Computed values

| crystal | space group | functional | remark | formation energy [eV per atom] |
|---|---|---|---|---|
| W5Se6Te4 | P-3m1 | rev-vdW-DF2 | doubtful: it includes the strain energy of another functional's geometry | 0.0 |
| Ru5Pt2Si2Ge2 | P3m1 | PBEsol | - | -0.2 |
| Ba2Hg2AsSbF2 | P4mm | r²SCAN | - | -1.9 |
| ScNi2Ga7 | I4/mmm | r²SCAN | - | -0.5 |
| Pb2MnWO6 | C2/m | r²SCAN | - | -1.9 |
| CuMg2GaTe4 | I-42m | MACE-MPA-0 (machine-learned potential) | - | -0.6 |
| TiNb4 | I4/m | PET-MAD-S 1.6 (machine-learned potential) | - | 0.0 |
| ordered SrZn2Ge0.5Si1.5 | P-4m2 | HSE06 | doubtful: it includes the strain energy of another functional's geometry | -0.3 |
| WCr2PtP | P4/mmm | HSE06 | doubtful | 0.6 |
| Fe2Co3Ga | P-3m1 | MACE-MPA-0 (machine-learned potential) | - | -0.2 |
| TiNbPb2As2 | P4mm | HSE06 | - | 0.1 |
| ordered Ta0.5Nb0.5Se4 | P422 | PET-OMat-S (machine-learned potential) | - | -0.5 |
| monoclinic InTaO4 | - | HSE06 | doubtful: it includes the strain energy of another functional's geometry | -2.5 |
| CuPd4Se | C2/m | TM | doubtful: it includes the strain energy of another functional's geometry | -0.1 |
| MgNbO3 | Cmcm | PBEsol | - | -2.6 |
| TiW5Al2 | P-4m2 | AM05 | - | -0.1 |